{"compound": "monoclinic ZrO2", "space_group": "P21/c", "system": "Rh on Zr's site, charge +1, spin 1, about C1 symmetry, nucleus: Zr with 7 O at 2.03 to 2.32 Å, 3.45 Å from the atom with the most spin", "method": "PBEsol on HSE06 geometries", "remark": "not checked against measurements", "quadrupole coupling eQVzz/h of ⁹¹Zr [MHz]": -19.7}